{"formula": "tetragonal CaLaSe2(001) surface", "sg": "I41/amd, #141", "case": "17.8 Å thin film", "xc": "DFT-r2SCAN", "remark": "doubtful: the k-mesh, or the interpolation on it, may be too coarse", "density of states within about 0.2 eV of the Fermi energy [states/eV per atom]": 0.340}
{"formula": "trigonal AlMo3N6W2", "sg": "P3m1, #156", "case": "neutral tungsten vacancy defect (site 1 of 2), 48-atom supercell", "xc": "DFT-r2SCAN", "density of states within about 0.4 eV of the Fermi energy [states/eV per atom]": 0.457}
{"formula": "triclinic CaN6Sc2Zr3", "sg": "P-1, #2", "case": "neutral hydrogen in an interstitial position, 36-atom supercell", "xc": "DFT-PBEsol", "remark": "doubtful: it relaxed to a cell whose proportions differ from the given one's by over 8%", "density of states within about 0.4 eV of the Fermi energy [states/eV per atom]": 0.178}
{"formula": "Rh2O3(II)-type ferric oxide", "sg": "Pbcn, #60", "case": "zinc on the iron site, 1 out of 16", "xc": "DFT-PBEsol", "density of states within about 0.4 eV of the Fermi energy [states/eV per atom]": 0.750, "spin polarization ratio near the Fermi energy [%]": -82.91, "M_tot per cell [μB]": 16, "maximum site-projected spin moment [μB]": 1.071}
{"formula": "CaBiO3", "sg": "R3", "case": "Na substituting for Ca (site 2 of 2), 25% Na", "xc": "DD-RSH-CAM", "remark": "doubtful", "M_tot per cell [μB]": 0.500, "maximum site-projected spin moment [μB]": 0.106}
{"formula": "monoclinic HfO6PbSr2(010) surface", "sg": "P21/c, #14", "case": "11.8 Å thin film", "xc": "DFT-HSE06", "computed bandgap energy [eV]": 3.32}
{"formula": "rhombohedral ordered Ge0.0625Si0.9375", "sg": "R3, #146", "case": "aluminum on the silicon site (site 5 of 7), 1 out of 30", "xc": "r²SCAN-L", "remark": "doubtful: it includes the strain energy of another functional's geometry", "substitution energy E_sub [eV]": 0.31}
{"formula": "potassium manganese fluoride", "case": "(100)-oriented slab, approx. thickness 9 Å, Cl instead of the outermost F", "xc": "DFT-HSE06", "computed bandgap energy [eV]": 4.14}
{"formula": "monoclinic zirconia", "sg": "P21/c, #14", "case": "lead on the zirconium site, 1 out of 8", "xc": "DFT-HSE06", "computed width of the largest electronic gap close to E_F [eV]": 3.748, "computed energy separation between the highest filled and lowest empty states [eV]": 3.748, "lab value": "undoped ZrO2 (monoclinic, P21/c): band gap = 5.83 eV (direct)"}
{"formula": "monoclinic O8P2SrV", "sg": "C2/m, #12", "case": "neutral strontium vacancy defect, 48-atom supercell", "xc": "DFT-PBEsol", "M_tot per cell [μB]": 2, "maximum site-projected spin moment [μB]": 0.506}
{"formula": "hexagonal HfNi6Si4", "sg": "P-6m2, #187", "case": "neutral hydrogen in an interstitial position, 33-atom supercell", "xc": "DFT-PBEsol", "density of states within about 0.4 eV of the Fermi energy [states/eV per atom]": 0.448}
{"formula": "orthorhombic AuInTe2", "sg": "Pccm, #49", "xc": "rVV10", "remark": "doubtful: the gap is so narrow that the bands may be inverted", "electron band mass [mₑ]": 0.21}